First-principles data

At the HSE level, a (001)-oriented surface of tetragonal Ni<sub>2</sub>Cu (space group I4<sub>1</sub>/amd) (15.7 Å thick layer) shows a theoretical band gap E<sub>g</sub> of 0.00 eV.

At the DFT-LDA level, a neutral Zr interstitial in Zr8C4O (space group P-4m2) (26-atom cell) shows a density of states N(E) averaged over approximately E<sub>F</sub> ± 0.4 eV of 0.582 states/eV per atom.

According to DFT-LDA, an indium-on-lead substitution (site 2 of 2) in rhombohedral LiTlPb<sub>2</sub>O<sub>6</sub> (space group R3) (1 out of 8) (remark: doubtful: it includes the strain energy of another functional's geometry) has a ΔE<sub>sub</sub> of 0.08 eV.

According to r2SCAN+D3(BJ), tetragonal AgInGa<sub>2</sub> (space group P4/mmm) has a density of states N(E) averaged over approximately E<sub>F</sub> ± 0.4 eV of 0.349 states/eV per atom.

At the OFR2 level, LaRu2AlInB (space group P4mm) shows a V/N of 17.5 Å3/atom.

At the GGA-PBEsol level, tetragonal Ti<sub>4</sub>Pt<sub>4</sub>GeSi<sub>3</sub> (space group I-42m) shows a theoretical max. energy gap near E<sub>F</sub> of 0.883 eV and a theoretical ε(lowest unoccupied) − ε(highest occupied) of 0.883 eV.

According to GW (G0W0 from r2SCAN), a sheet of As2Se3 (space group P-3m1) (2 layers) has a theoretical band gap E<sub>g</sub> of 1.06 eV. In the lab, bulk As2Se3 (amorphous) shows an optical gap of 1.77 eV.

According to r2SCAN+SOC, a (110)-oriented surface of cubic ZrFeRhGa (space group F-43m) (4.3 Å thick layer) has a surface energy σ of 1.59 J m-2.

According to HSE, a neutral Sc vacancy in ScAgZn2 (space group Fm-3m) (32-atom cell, from the pure elements) (remark: doubtful: it includes the strain energy of another functional's geometry) has a formation enthalpy of 1.06 eV.

According to DFT-LDA, the (110) surface of Si2CGe (space group Fmm2) (13.0 Å film) has an E<sub>vac</sub> − E<sub>CBM</sub> of 4.67 eV.

At the GGA-PBEsol level, a neutral nickel-on-silver antisite defect in rhombohedral AgNi<sub>2</sub>IO<sub>6</sub> (space group R3) (supercell size: 40 atoms) shows an average outward displacement of the defect's nearest neighbors of -0.179 Å and a maximum displacement of a host atom from its unrelaxed position of 0.188 Å.

According to HISS, InGaWO6 (space group P-421m) has a theoretical max. energy gap near E<sub>F</sub> of 3.745 eV and a theoretical ε(lowest unoccupied) − ε(highest occupied) of 3.745 eV.

At the r2SCAN+SOC level, a (10-10)-oriented surface of hexagonal Y<sub>6</sub>GaAs<sub>2</sub> (space group P-62m) (6.8 Å thick layer) shows a density of states N(E) averaged over approximately E<sub>F</sub> ± 0.2 eV of 1.039 states/eV per atom.

At the GGA-PBEsol level, a nickel-on-vanadium substitution in tetragonal MgV<sub>2</sub>O<sub>4</sub> (space group I4<sub>1</sub>/amd) (1 out of 8) shows a density of states N(E) averaged over approximately E<sub>F</sub> ± 0.4 eV of 0.594 states/eV per atom, a spin polarisation in the vicinity of the Fermi level of -5.79 %, a total magnetization of the cell of 0.325 μB and a largest local spin magnetic moment μ<sub>spin</sub> of 1.413 μB.

At the HSE level, Ta substituting for Lu in Lu2Si2O7 (space group C2/m) (25% Ta) (remark: doubtful) shows a largest local spin magnetic moment μ<sub>spin</sub> of 1.060 μB.

At the r2SCAN+SOC level, a (110)-oriented surface of tetragonal V<sub>4</sub>Mo<sub>5</sub> (space group I4/mmm) (6.5 Å thick layer) (remark: doubtful: it includes the strain energy of another functional's geometry) shows a surface energy σ of 2.98 J m-2.

At the optB86b-vdW level, the (100) surface of MgZrN2 (space group Pnma) (9.6 Å film) (remark: doubtful: it includes the strain energy of another functional's geometry) shows a surface energy σ of 1.63 J m-2.

According to r2SCAN+D3(BJ)-ATM, a scandium-on-zirconium substitution (site 1 of 2) in orthorhombic ordered Hf<sub>0.25</sub>Zr<sub>0.75</sub>O<sub>2</sub> (space group C222) (1 out of 12) has a total magnetization of the cell of 0.999 μB and a largest local spin magnetic moment μ<sub>spin</sub> of 0.105 μB.

According to HSE, a tin-on-silicon substitution (next to 1 C) in orthorhombic GeSi<sub>6</sub>C (space group Amm2) (1 out of 24) (remark: doubtful: it includes the strain energy of another functional's geometry) has a ΔE<sub>sub</sub> of 0.85 eV.

At the MS-B86bl level, a (010)-oriented surface of orthorhombic Cu<sub>2</sub>SnTe<sub>3</sub> (space group Imm2) (12.9 Å thick layer) (remark: doubtful) shows a work function Φ of 4.38 eV.

At the r²SCAN level, tetragonal HfTi<sub>3</sub>Pt<sub>18</sub>In<sub>2</sub> (space group I4mm) shows a density of states N(E) averaged over approximately E<sub>F</sub> ± 0.4 eV of 0.391 states/eV per atom and a Ti<sub>2</sub>Pt<sub>9</sub>In–Hf<sub>2</sub>Pt<sub>9</sub>In mixing energy (P4/mmm endmembers as reference) of 2.758 meV atom⁻¹.

At the PET-OMat-S (machine-learned potential) level, a neutral palladium vacancy defect (6-fold site) in monoclinic Sr<sub>3</sub>Pd<sub>7</sub>Si<sub>2</sub> (space group C2/m) (36-atom cell, chemical potentials of the pure elements) shows a formation enthalpy of 1.70 eV.

At the r²SCAN level, a neutral antimony vacancy defect (next to 2 Fe and 8 Zr) in monoclinic Zr<sub>10</sub>FeSb<sub>5</sub> (space group C2) (supercell size: 32 atoms) shows an average outward displacement of the defect's nearest neighbors of -0.093 Å and a maximum displacement of a host atom from its unrelaxed position of 0.129 Å.

According to HISS, a (10-11)-oriented surface of rhombohedral Nb<sub>6</sub>Cu<sub>7</sub> (space group R-3m) (12.6 Å thick layer) (remark: doubtful: it includes the strain energy of another functional's geometry) has a surface energy σ of 2.24 J m-2.

According to GAM, Cs2PdI2Cl4 (space group I4/mmm) has a theoretical max. energy gap near E<sub>F</sub> of 0.945 eV and a theoretical ε(lowest unoccupied) − ε(highest occupied) of 0.945 eV.

At the GGA-PBEsol level, a tin-on-iridium substitution in A15 V<sub>3</sub>Ir (1 out of 8) shows a density of states N(E) averaged over approximately E<sub>F</sub> ± 0.4 eV of 0.898 states/eV per atom.

At the HSE level, a neutral antimony-on-gallium antisite defect (site 1 of 3) in monoclinic In<sub>4</sub>Ga<sub>3</sub>Sb<sub>7</sub> (space group Cm) (supercell size: 42 atoms) (remark: doubtful) shows a total magnetization of the cell of 0.500 μB and a largest local spin magnetic moment μ<sub>spin</sub> of 0.084 μB.

According to r²SCAN, rhombohedral Ba<sub>2</sub>AuP (space group R3m) has a V/N of 36.9 Å3/atom.

At the HSE level, a (110)-oriented surface of cubic ScRuNiZn (space group F-43m) (8.6 Å thick layer) shows a work function Φ of 3.81 eV.

At the r²SCAN level, Sb substituting for Sn in TlSnGaF6 (space group P3) (1 in 6) shows a lattice parameter a of 5.692 Å, a lattice parameter c of 5.250 Å, an average distance from the impurity site to the 3 nearest atoms of 2.176 Å and a relative change in mean atomic volume of -0.436 %.

According to HISS, the (110) surface of Ca5Au4Ge (space group P4/mmm) (5.0 Å film) (remark: doubtful) has a density of states N(E) averaged over approximately E<sub>F</sub> ± 0.2 eV of 0.411 states/eV per atom.

According to N12, a neutral native hydrogen interstitial in cubic NaCaIrH<sub>6</sub> (space group F-43m) (supercell size: 72 atoms) (remark: doubtful) has a total magnetization of the cell of 0.004 μB and a largest local spin magnetic moment μ<sub>spin</sub> of 0.001 μB.